DFT results

- Ir(111) on rock salt-type NaF(001): r²SCAN+rVV10 (remark: this method failed a lab check: a work of adhesion's change between two substrates) work of separation 0.43 J/m², work of adhesion (at most twice the metal's surface energy) 0.43 J/m², contact angle 149 degrees
- HfSi(110) [Pnma]/SiC(110) [F-43m]: r²SCAN+rVV10 shortest distance across 1.92 Å, interface dipole -0.86 eV